With transition-state theory on r2SCAN+rVV10, we obtain for the reaction CCTBA → Co2(CO)5(C6H10)* + CO (CCTBA = dicobalt hexacarbonyl tert-butylacetylene) on a-SiO2 with an OH site density of 4.1 sites/nm² (1.45 nm² cell, gas at 10 Pa) (remark: not checked against measurements; one patch of a glass that a learned potential made; the slab has a lower form) an Arrhenius activation energy of the gaseous product's desorption step, 250 °C of 0.16 eV, a log10 of the frequency factor for desorption of the gaseous product in s⁻¹ at 250 °C of 14.0 and a decadic logarithm of the rate constant for release of the gaseous product from the surface in s⁻¹ at 250 °C of 12.5.